Within HSE06@PBE, a nanosheet of MoWS₄ (Pmma, #51) (1 layer) is found to have an ionization potential (IP) of 5.98 eV.
A (110) slab of cubic Li₂S (6.0 Å film) was studied in HSE06@PBE, where its calculated energy gap equals 4.12 eV.
Na substituting for Sc in MgScGe2 (Amm2) (25% Na) was studied in SCAN, where its average DOS within approximately ±0.4 eV of the Fermi level equals 0.389 states/eV per atom.
Within HSE, a thin (001)-oriented layer of ScN (about 11 Å thick, with In for the outermost Sc) is found to have a calculated direct gap E_g,dir of 1.437 eV.
Substitutional Sn on the Tl site (Sn_{Tl}) in TlMg₂Ba (Fm3̄m, #225) (1 in 8) was studied in r²SCAN, where its average DOS within approximately ±0.4 eV of the Fermi level equals 0.389 states/eV per atom.
A nanosheet of Sn₅MgO₆ (Pm, #6) (2 layers) was studied in PBE+D3(BJ), where its average nearest-neighbour interatomic distance equals 2.146 Å, its out-of-plane distance between the outermost atoms equals 7.261 Å and its mean interlayer spacing ⟨d⟩ equals 4.777 Å.
Within r²SCAN, a neutral H interstitial (Hᵢ) in fcc Pt (27-atom cell, from the pure elements) is found to have a defect formation energy of 0.72 eV.
Within GGA-PBEsol, substitutional In on the Mg site (In_{Mg}) in zinc blende MgSe (1 in 27) is found to have a cell parameter a of 5.957 Å, an average of the 4 shortest interatomic distances from the doping site of 2.729 Å and a per-atom volume change ΔV/V_0 of 1.032 %.